Calculations on ScV2Ru5B2 (space group #65) with DFT-r2SCAN yield a shortest Ru–B bond length of 2.17 Å, a shortest V–Ru bond length of 2.53 Å, a shortest Sc–B bond length of 2.61 Å and a shortest V–B bond length of 2.62 Å.